tetragonal MgScHfFe(110) surface (space group P4mm, No. 99), 4.3 Å slab by r²SCAN => computed band gap 0.0 eV
tetragonal TiNbMo6 (space group P4/mmm, No. 123), W substituting for Mo (site 2 of 3), 1-in-24 replacement by GAM => density of states within about 0.4 eV of the Fermi level 0.682 states/eV per atom
monoclinic InGaAl4Sb2As4 (space group Cm, No. 8) by PET-OMAD-S (machine-learned potential) => shear modulus (Hill average) 30.86 GPa, Young's modulus (Hill average) 78.56 GPa, highest zone-centre vibration of the computed cell 351.7 cm⁻¹, energy of mixing from InGaAl4Sb6 and InGaAl4As6 in the Cm structure 19.85 meV/atom, Poisson's ratio (Hill average) 0.273, Vickers hardness (empirical estimate) 4.659 GPa
monoclinic GaAl5As3Sb3 (space group Pm, No. 6) by GW (G0W0 from r²SCAN) => computed widest gap near the Fermi level 1.359 eV, computed gap between filled and empty levels 1.359 eV
YAuSi (space group P-6m2) by GGA-PBEsol (remark: doubtful: it relaxed to a cell whose proportions differ from the given one's by over 8%) => density of states within about 0.4 eV of the Fermi level 0.511 states/eV per atom
cubic Y2IrNi (space group Fm-3m, No. 225), Zr substituting for Y, 1-in-16 replacement by BEEF-vdW => density of states within about 0.4 eV of the Fermi level 0.575 states/eV per atom
orthorhombic ZrTiAs2Te2(100) surface (space group Imm2, No. 44), 7.2 Å slab by LDA => work function 4.8 eV
monoclinic Ga8Te3Se5 (space group Cm, No. 8), 2D sheet, 2-layer slab by HISS => computed smallest direct gap 2.293 eV